Calculated properties

formula  symmetry  case  theory  remark  result
Y3Rh2Sn  P4/mmm  (110) surface, 9.5 Å film  HSE06 hybrid DFT  -  electronic DOS in a window of about ±0.2 eV centered on the Fermi energy 0.592 states/eV per atom
Rh2Zn4GeSi  #187  -  DFT (PBEsol)  -  electronic DOS in a window of about ±0.2 eV centered on the Fermi energy 0.193 states/eV per atom; isotropic shear modulus μ (Hill approximation) 60.02 GPa; Young's modulus (Voigt–Reuss–Hill average) 158.5 GPa; elastic stiffness coefficient c11 267.7 GPa; elastic stiffness coefficient c12 168.9 GPa; elastic stiffness coefficient c13 56.88 GPa
RuIr3 (0001) surface  #194  film thickness 10.9 Å  DFT (PBEsol)  -  electronic DOS in a window of about ±0.2 eV centered on the Fermi energy 1.179 states/eV per atom
Hf2NbC3  I4/mmm  (001) surface, 13.6 Å film  r2SCAN meta-GGA  -  electronic DOS in a window of about ±0.2 eV centered on the Fermi energy 0.185 states/eV per atom
Pd2Au2Ag3  #12  -  HISS  -  electronic DOS in a window of about ±0.2 eV centered on the Fermi energy 0.222 states/eV per atom
CrWN2  #160  -  BEEF-vdW  not the ground state  electronic DOS in a window of about ±0.2 eV centered on the Fermi energy 0.533 states/eV per atom; avg. Fermi velocity vF 3.038 10⁵ m/s; near-EF spin polarization -23.70 %; max. atomic spin moment ms 2.379 μB
NbPd  -  (101) thin film, thickness ≈ 9 Å, indexed as {111} in the underlying cubic cell, Ta substituted for the outermost Nb  DFT (PBEsol)  -  electronic DOS in a window of about ±0.2 eV centered on the Fermi energy 0.938 states/eV per atom
VRh3  #221  -  DFT (PBEsol)  -  electronic DOS in a window of about ±0.2 eV centered on the Fermi energy 0.584 states/eV per atom; avg. Fermi velocity vF 4.916 10⁵ m/s
La3Au4Sn2 (010) surface  #12  film thickness 9.4 Å  HSE03  -  electronic DOS in a window of about ±0.2 eV centered on the Fermi energy 0.396 states/eV per atom
SrCa2Cu9 (100) surface  #12  film thickness 12.6 Å  r²SCAN+D3(BJ)  doubtful: the k-mesh, or the interpolation on it, may be too coarse  electronic DOS in a window of about ±0.2 eV centered on the Fermi energy 0.361 states/eV per atom
La2Sc4Ge3O2 (101) surface  #139  film thickness 8.4 Å  DFT (PBEsol)  -  electronic DOS in a window of about ±0.2 eV centered on the Fermi energy 0.667 states/eV per atom
Cu3Si  P63/mmc  (0001) surface, 10.2 Å film  HSEsol  -  electronic DOS in a window of about ±0.2 eV centered on the Fermi energy 0.302 states/eV per atom
Ti2W3  -  (0001) thin film, thickness ≈ 9 Å, indexed as {111} in the underlying cubic cell, Ta substituted for the outermost Ti  r2SCAN meta-GGA  -  electronic DOS in a window of about ±0.2 eV centered on the Fermi energy 0.715 states/eV per atom
RhPt8Al2 (001) surface  #12  film thickness 11.8 Å  WC  -  electronic DOS in a window of about ±0.2 eV centered on the Fermi energy 0.863 states/eV per atom
Nb3W2Mo2 (10-11) surface  #166  film thickness 11.5 Å  r2SCAN meta-GGA  -  electronic DOS in a window of about ±0.2 eV centered on the Fermi energy 0.813 states/eV per atom
ZrSb  Cmcm  (010) surface, 10.4 Å film  HISS  -  electronic DOS in a window of about ±0.2 eV centered on the Fermi energy 0.493 states/eV per atom
Sr6AlSb2 (10-10) surface  #189  film thickness 22.4 Å  BLYP  -  electronic DOS in a window of about ±0.2 eV centered on the Fermi energy 0.587 states/eV per atom
Ta8Cr (110) surface  #139  film thickness 13.8 Å  HSE06 hybrid DFT  -  electronic DOS in a window of about ±0.2 eV centered on the Fermi energy 1.008 states/eV per atom
HfTi2VO8 (001) surface  #71  film thickness 9.9 Å  DFT (PBEsol)  -  electronic DOS in a window of about ±0.2 eV centered on the Fermi energy 0.275 states/eV per atom; near-EF spin polarization 98.22 %; max. atomic spin moment ms 0.660 μB
ordered Sn1.5Ge2.5C  #44  -  HSE06 hybrid DFT  -  electronic DOS in a window of about ±0.2 eV centered on the Fermi energy 0.134 states/eV per atom
Zr8Cu  I4/mmm  -  r2SCAN meta-GGA  -  electronic DOS in a window of about ±0.2 eV centered on the Fermi energy 1.231 states/eV per atom
Mg5Rh6Cu (001) surface  #71  film thickness 13.0 Å  HSE12  -  electronic DOS in a window of about ±0.2 eV centered on the Fermi energy 0.509 states/eV per atom
Y8FeGa2  C2/m  (110) surface, 4.8 Å film  HSEsol  -  electronic DOS in a window of about ±0.2 eV centered on the Fermi energy 0.694 states/eV per atom
VMo6 (10-11) surface  #166  film thickness 3.7 Å  DFT (PBEsol)  -  electronic DOS in a window of about ±0.2 eV centered on the Fermi energy 1.238 states/eV per atom
ScS (scandium monosulfide)  #194  (10-10) facet, film thickness 12.3 Å  HISS  -  electronic DOS in a window of about ±0.2 eV centered on the Fermi energy 0.445 states/eV per atom
K2IrO4 (001) surface  #12  film thickness 11.6 Å  BEEF-vdW  -  electronic DOS in a window of about ±0.2 eV centered on the Fermi energy 0.567 states/eV per atom; near-EF spin polarization 97.60 %; max. atomic spin moment ms 0.480 μB
BaFeSi3 (100) surface  #107  film thickness 6.4 Å  DFT (PBEsol)  -  electronic DOS in a window of about ±0.2 eV centered on the Fermi energy 0.769 states/eV per atom; near-EF spin polarization -36.45 %; max. atomic spin moment ms 1.680 μB
Y6GaAs2  #189  -  r²SCAN+SOC  -  electronic DOS in a window of about ±0.2 eV centered on the Fermi energy 1.268 states/eV per atom
VRuIrGa (110) surface  #216  film thickness 8.5 Å  vdW-DF-cx  -  electronic DOS in a window of about ±0.2 eV centered on the Fermi energy 0.718 states/eV per atom; max. atomic spin moment ms 0.004 μB
Y3Cu2In3 (10-10) surface  #189  film thickness 12.9 Å  HSE06 hybrid DFT  -  electronic DOS in a window of about ±0.2 eV centered on the Fermi energy 0.671 states/eV per atom
TaNb2W8 (100) surface  #12  film thickness 7.8 Å  HSE06 hybrid DFT  -  electronic DOS in a window of about ±0.2 eV centered on the Fermi energy 0.673 states/eV per atom
Hf2AlN  R-3m  -  SOGGA  -  electronic DOS in a window of about ±0.2 eV centered on the Fermi energy 0.337 states/eV per atom; avg. Fermi velocity vF 5.076 10⁵ m/s